DFT-HSE06 predicts that CrF6K2Li [P4/mmm] has a net magnetization of 0.00 Bohr magnetons per atom.
DFT-r2SCAN gives Ge2Ir [Fm-3m] a net magnetization of 0.00 Bohr magnetons per atom.
DFT-r2SCAN predicts that AcI3 [P63/m] has a net magnetization of 0.00 Bohr magnetons per atom.
PBEsol+DMFT at 600 K, paramagnetic gives sodium nickel oxide [Pmmn] (double counting: following, kelvin: 600) a largest long-time local moment (z component, paramagnetic DMFT) of 1.0 μB and a maximum DMFT instantaneous local moment √⟨m_z²⟩ of 1.33 μB.